| crystal | case | functional | remark | result |
|---|---|---|---|---|
| the reaction CH3CH2CH3* → CH3CHCH3* + H* on Si-terminated C54-TiSi2(111) | - | rev-vdW-DF2 | not checked against measurements | reaction energy relative to isolated adsorbed species, without coadsorbate interactions 0.11 eV |
| bare Ru(0001) surface | reaction Ru(PhEt)(Et-chd) → Ru(PhEt)* + Et-chd* (Ru(PhEt)(Et-chd) = (1-ethyl-1,4-cyclohexadiene)(ethylbenzene)ruthenium) at a full inhibitor layer of ethanol (bound by EtOH → C2H5O* + ½ H2; 5.7 per nm²), less one molecule per cell,, supercell area of 1.57 nm² | r2SCAN+rVV10 | not checked against measurements; the inhibitors move aside, over an unknown barrier | reaction energy before product desorption, relative to the separated reactants 0.61 eV |
| the reaction CH3NCH2* → CH3NCH* + H* on Al/Rh-terminated RhAl(110) | - | RPBE//rev-vdW-DF2 | not checked against measurements | reaction energy relative to isolated adsorbed species, without coadsorbate interactions -0.33 eV |
| NH3(ad) → NH2(ad) + H(ad) on Cp/Mo(110) (Cp precoverage 2.3 × 10¹⁴ cm⁻²) | A = 1.75 nm² | RPBE//rev-vdW-DF2 | not checked against measurements | reaction energy relative to isolated adsorbed species, without coadsorbate interactions -0.84 eV |